Simulation summary

We ran PBE on TiWCN (R3m) and found that its formation energy is -0.69 eV/atom.
When LaSi2TaO8 (I-4m2) is calculated with SevenNet-0 (machine-learned potential), the formation energy is -2.87 eV/atom.
When Ca2SiO4 (β, P21/c) is measured, the formation enthalpy is -2252 kJ/mol (298 K). When Ca2SiO4 (P6_3mc) is calculated with r2SCAN, the formation energy is -3.12 eV/atom.
We ran PBE on InGaAsP (Pmm2) and found that its formation energy is -0.28 eV/atom.
We ran PBEsol on ordered In0.6Ga0.4Sb (Cm) and found that its formation energy is -0.08 eV/atom.
When ordered Ta0.25Nb0.75N (P-6m2) is calculated with MACE-MPA-0 (machine-learned potential), the formation energy is -1.10 eV/atom.
When W3Nb3Co7 (R3m) is calculated with PET-OMat-S (machine-learned potential), the formation energy is -0.10 eV/atom.
We ran PET-MAD-S 1.6+D3(BJ) (machine-learned potential) on Sc2YAl2N5 (R-3m) and found that its formation energy is -1.83 eV/atom.
When Y3TaO7 (Cmcm) is calculated with MACE-MPA-0 (machine-learned potential), the formation energy is -3.56 eV/atom.
When Zr7V (P-6m2) is calculated with PET-OMat-S (machine-learned potential), the formation energy is 0.11 eV/atom.
When Hf2TaTiN4 (Cmmm) is calculated with PBE, the formation energy is -1.52 eV/atom.
When YScGaN3 (Imm2) is calculated with PET-OMat-S (machine-learned potential), the formation energy is -1.16 eV/atom.
We ran PBE+D3(BJ) on PtSSe (P3m1) (P3m1 order with 25% unlike pairs) and found that its formation energy is -0.41 eV/atom.
When HfSi4C5 (R3m) is calculated with PBE (remark: doubtful: it includes the strain energy of another functional's geometry), the formation energy is -0.17 eV/atom.
We ran SevenNet-0 (machine-learned potential) on GeSn2C2 (R3m) (remark: doubtful: it includes the strain energy of another functional's geometry) and found that its formation energy is 1.01 eV/atom.
We ran PBE on Pd5PbGe (R3m) and found that its formation energy is -0.16 eV/atom.